Compound, Symmetry, Theory, Remark, Result
Zr2AgGa, P4/mmm, r2SCAN+rVV10, -, density of states within about 0.2 eV of the Fermi energy 0.837 states/eV per atom; average v_F 3.902 10⁵ m/s
Ca2N2S, C2/c, HSE06 hybrid DFT, doubtful, theoretical VBM–CBM gap 0.21 eV